Simulation summary

Formula & Symmetry & System & Functional & Remark & Result \\
\hline
NH(ads) → H(ads) + N(ads) on Ru(0001) at 9.8 nm⁻² NH precoverage & - & 1.02 nm² cell & r2SCAN+rVV10//rev-vdW-DF2 & not checked against measurements & reaction energy (each species adsorbed separately) 0.37 eV \\
WC & P-6m2 & free-standing 0.87 nm diameter [0001] nanowire, 16 atoms per repeat, as W8C8, 300 K, current along the wire & RPBE on rescaled r2SCAN geometries & not checked against measurements & ballistic conductance 6.35 G₀; ballistic conductance per cross-sectional area 0.824 ×10¹⁵ S/m²; ratio to the bulk's ballistic conductance per area 3.60; ratio to the bulk's conductivity (at the same constant relaxation time) 2.63; share of the ballistic conductance in the majority spin channel 48 % \\
non-crystalline Ta2O5 & - & reaction Ta-O + NH3 → Ta-NH2 + H-O of one molecule with one Ta-O bond, at one 2.13 Å bond picked as typical, with the attacked Ta bonded to 6 O, and the leaving O to 3 Ta at angles of 98° and 147° to the bond & transition-state theory on r2SCAN+rVV10 & not checked against measurements; a learned potential made the glass; the search is unsure in glasses with a metal; rough, as the saddle's unstable mode wasn't resolved; the attacked bond doesn't fully break; no tunnelling or back reaction & log10 of the rate constant in s⁻¹ (once the molecule is beside the bond, 400 °C) 2.6; log10 of the rate per bond in s⁻¹ (in equilibrium with the gas at 1 bar, 400 °C) -8.0; log10 of the rate constant in s⁻¹ (once the molecule is beside the bond, 900 °C) 7.1; log10 of the rate per bond in s⁻¹ (in equilibrium with the gas at 1 bar, 900 °C) -2.7 \\
Ti_3/graphene & - & lowest form found, unreacted with the surface & rev-vdW-DF2 & the same calculation in r2SCAN+rVV10 missed its lab check & binding energy per atom against isolated adatoms (positive if bound) 1.37 eV; energy to detach one atom as an isolated adatom 2.20 eV; energy per atom relative to the bulk metal 2.24 eV; binding energy per atom against free atoms (positive if bound) 3.14 eV \\
gas-phase dissociative electron attachment e⁻ + SiHMe2Cl → SiMe2Cl⁻ + H & - & - & r2SCAN-D4//ωB97X-D3(BJ) & not checked against measurements & thermochemical threshold energy at 0 K 2.46 eV \\
gas-phase ion-pair formation e⁻ + InH(OMe) → In(OMe)⁺ + H⁻ + e⁻ & - & - & ωB97M-V//ωB97X-D3(BJ) & not checked against measurements & thermochemical threshold energy at 0 K 8.38 eV \\
4H-silicon carbide & No. 186 & H(i)-C(Si) associate, 4H polytype, charge +1, Cs symmetry, local vibrational mode: the 2nd highest of 6 & DFT-r2SCAN & may lie within the host's longitudinal optical band & isotope shift of the harmonic wavenumber (D in place of the defect's H) -6.0 cm-1; harmonic H/D wavenumber ratio (D in place of the defect's H) 1.006; isotope shift of the harmonic wavenumber (¹³C in place of ¹²C at the defect's C) -15.4 cm-1 \\
Si3H8* → SiH3SiH2SiH2* + H* on Si-terminated tetragonal MoSi2(112) with 16.9 preadsorbed Si atoms/nm² & - & 1.24 nm² cell & optB88-vdW//rev-vdW-DF2 & the same calculation in rev-vdW-DF2 missed its lab check on clean surfaces' barriers; the layer has a lower arrangement that the search missed; the surface itself rearranges; counts from the reactant's rearranged layer & energy of the transition state relative to the gas-phase reactant -0.19 eV; energy of the transition state less that on the clean surface, both relative to the gas 0.07 eV \\
non-crystalline In–Ga–Zn oxide with [In]:[Ga]:[Zn] = 5:1:6 & - & O atom (bonded to 3 In and 1 Zn; 3.88 Å from the defect) at interstitial H (charge -1; as a hydroxyl; nearest metals Zn at 2.4 Å, Zn at 2.5 Å, In at 2.7 Å, Zn at 2.9 Å and Zn at 3.3 Å) & DFT-r2SCAN & such values missed their lab check; a learned potential made the glass; it may ionize in a larger cell; metals trap two of the electrons, and in HSE06 such forms are almost never as stable as charge +1; the sign means little, as η is near 1 & quadrupole coupling C_Q of ¹⁷O 3.36 MHz; field-gradient asymmetry η 0.95 \\
5-layer stack of WSe2 in AbA CaC AbA BaB AbA stacking & - & sites lettered from the bottom, anions in capitals & r2SCAN+rVV10 & not checked against measurements & conduction band minimum relative to the vacuum above (at 0.53 of the way from Γ to K) -3.845 eV; share of the conduction band minimum on layer 1 from the bottom 7 %; share of the conduction band minimum on layer 2 from the bottom 26 %; share of the conduction band minimum on layer 3 from the bottom 31 %; share of the conduction band minimum on layer 4 from the bottom 27 %; share of the conduction band minimum on layer 5 from the bottom 10 % \\
Pca2₁ ZrO2 with 18.8% Sb on cation sites, compensated by vacancies on 4.69% of O sites & - & stress-free, one quasi-random Zr26Sb6O61 cell, uniform polarization reversal with oxygen crossing the cation planes, through Pbcm & HSE06 on r2SCAN+rVV10 geometries & not checked against measurements & switching barrier 180.7 meV per formula unit \\
the gas-phase reaction Se(OiPr)2 → Se(OiPr) + OiPr & - & - & ωB97M-V//PBE0-D3(BJ) & not checked against measurements & bond dissociation enthalpy at 298 K 243.2 kJ/mol; Gibbs energy of reaction at 298 K and 1 bar 183 kJ/mol; Gibbs energy of reaction at 500 K and 1 bar 141 kJ/mol; Gibbs energy of reaction at 700 K and 1 bar 99 kJ/mol \\
monoclinic hafnium tritelluride (HfTe3) & No. 11 & r2SCAN structure, axes b < a < c & HSE06 + Boltzmann transport with a constant mean free path & the same calculation in r2SCAN missed its lab check; without dispersion, so weakly bound layers or chains may lie too far apart; so anisotropic that a polycrystal's value can lie far from the mean; numerically unsure, as it hardly conducts in one direction & ordinary weak-field Hall coefficient at 295 K (negative if electron-like) (averaged over directions) -29.1 ×10⁻¹⁰ m³/C \\
the reaction Mo(NH2)(HF)F2* → Mo(NH2)F2* + HF* on Mo/N-terminated β-Mo2N(001) & - & - & r2SCAN+rVV10//rev-vdW-DF2 & the same calculation in rev-vdW-DF2 missed its lab check & activation barrier from the adsorbed reactant 0.26 eV \\
tetragonal Mo2B & I4/mcm & - & rev-vdW-DF2 & - & highest phonon frequency, without LO-TO splitting 560 cm-1; zero-point energy 0.054 eV/atom; vibrational entropy at 298 K per mole of formula units 66.8 J/(mol K) \\
pristine Cu(111) & - & ordered monolayer of the carboxylic acid C13H23F3O2 (R-COOH → RCOO* + ½ H2, R = 12,12,12-trifluorododecyl), 3.04 molecules per nm², 1 per cell & rev-vdW-DF2 & - & number of gauche bonds in the tails 0 per cell; mean number of bonds to the surface 2 per molecule; mean bond length from the molecule's O to the surface's Cu 2.00 Å \\